Bi$_2$GeSe$_2$Te$_2$, freestanding sheet; PW91 (remark: doubtful); electron work function 4.56 eV
S$_2$Se$_2$TaV, freestanding sheet, with the lattice vectors of TaNbS$_2$Se$_2$; hybrid DFT (HSE06) (remark: doubtful: this k-mesh is coarse for a metal); electron work function 5.59 eV
SSeTi, freestanding sheet, uniaxial strain of -2.4% in the sheet plane, transverse to the shortest primitive vector; revPBE; electron work function 5.38 eV
Cd2FeO6, sheet; DFT-PBEsol (remark: doubtful: the run may have ended in a false, metastable or unconverged electronic or spin state); electron work function 7.81 eV